DFT results

At the MACE-MPA-0 (machine-learned potential) level, tetragonal Zn2Cd3Sn3O8 (P4mm) (remark: doubtful: it includes the strain energy of another functional's geometry) shows an E_f of -1.1 eV/atom.
According to EAM (force field), rhombohedral CoCu2Al2 (R3m) (-1% biaxial strain in the (0001) plane) has an atomic volume of 13 Å^3/atom.